DFT results

| Compound | Symmetry | Method | Remark | Result |
|---|---|---|---|---|
| Mg2VO3 | C2/m | r2SCAN+U | - | largest atomic magnetic moment 2.19 μ_B; magnetisation μ0M 0.00 T; energy of the lowest non-ferromagnetic order relative to the ferromagnetic state -202 meV per magnetic atom |
| MnNi2Pd | P4/mmm | r2SCAN+rVV10 | - | largest atomic magnetic moment 3.77 μ_B; magnetisation μ0M 1.29 T; spin polarization ratio at the Fermi energy (absolute value) 39 %; energy of the lowest non-ferromagnetic order relative to the ferromagnetic state 111 meV per magnetic atom |
| tetragonal FeMoO4 | P-42_1m | r2SCAN+U | - | largest atomic magnetic moment 3.95 μ_B; magnetisation μ0M 0.00 T; energy of the lowest non-ferromagnetic order relative to the ferromagnetic state -107 meV per magnetic atom |
| Cr3SCl7 | P3m1 | r2SCAN+rVV10 | the magnetic order is undecided | largest atomic magnetic moment 2.73 μ_B; magnetisation μ0M 0.45 T; energy of the lowest non-ferromagnetic order relative to the ferromagnetic state 0.0 meV per magnetic atom |
| GdW3(CN)N4 | Cm | r2SCAN | - | largest atomic magnetic moment 6.87 μ_B; magnetisation μ0M 0.60 T; spin polarization ratio at the Fermi energy (absolute value) 27 %; energy of the lowest non-ferromagnetic order relative to the ferromagnetic state 1 meV per magnetic atom |
| TlFe2F7 | P4/mbm | r2SCAN+U | - | largest atomic magnetic moment 4.04 μ_B; magnetisation μ0M 0.00 T; energy of the lowest non-ferromagnetic order relative to the ferromagnetic state -121 meV per magnetic atom |
| tetragonal Cu5Fe3S6Cl2 | P-4m2 | r2SCAN | - | largest atomic magnetic moment 3.38 μ_B; magnetisation μ0M 0.00 T; energy of the lowest non-ferromagnetic order relative to the ferromagnetic state -374 meV per magnetic atom |
| cubic KAcTc2O6 | Fm-3m | r2SCAN+rVV10 | - | largest atomic magnetic moment 1.43 μ_B; magnetisation μ0M 0.00 T; energy of the lowest non-ferromagnetic order relative to the ferromagnetic state -435.5 meV per magnetic atom |